| crystal | functional | remark | energy barrier E_b for crossing the membrane from the physisorption well [eV] |
|---|---|---|---|
| single NO molecule on freestanding graphene with a pore formed by removing one six-carbon ring and capping each of the 6 edge atoms with one H | RPBE-D3(0) on r2SCAN+rVV10 geometries | r2SCAN+rVV10 missed its lab check on the few such cases measured; a lower site may be missing; partly strain, at r2SCAN+rVV10's lattice constant | 1.37 |
| one Ar atom on free-standing graphene with a four-atom hole (one C and its three neighbours) | HSE06-D3(BJ) on r2SCAN+rVV10 geometries | r2SCAN+rVV10 missed its lab check on the few such cases measured; assumes that the spin changes freely; partly strain, at r2SCAN+rVV10's lattice constant | 5.02 |
| one Xe atom on free-standing monolayer h-BN with a 13-atom hole (the three rings about one B) whose 9 rim atoms each carry one H | rev-vdW-DF2 on r2SCAN+rVV10 geometries | r2SCAN+rVV10 missed its lab check on the few such cases measured; partly strain, at r2SCAN+rVV10's lattice constant | 0.094 |